When monoclinic Sn2GeSi9 (Cm, no. 8) is calculated with WC (remark: doubtful: it includes the strain energy of another functional's geometry), the mixing enthalpy with respect to R3m GeSi3 and R3m SnSi3 is 0.028 meV atom⁻¹.